Calculated properties

formula	case	functional	result
θ-Al2O3	hafnium–hydrogen complex (Hf_Al–H_i), q = -1, S = 1/2, 6-fold coordinated Al site with a mean O–Al distance of 1.93 Å, approximate Cs symmetry	DFT-HSE06	total spin population on the Al atoms 0.24 electrons; total spin population on the H atoms 0.11 electrons; total spin population on the Hf atoms 0.35 electrons; total spin population on the O atoms 0.30 electrons
aluminum nitride (AlN)	beryllium–magnesium complex (Be_Al–Mg_Al), charge state 0, total spin 1, approximate point group C1	PBEsol on HSE06 geometries	total spin population on the Al atoms 0.05 electrons; total spin population on the Be atoms 0.01 electrons; total spin population on the Mg atoms 0.03 electrons; total spin population on the N atoms 1.92 electrons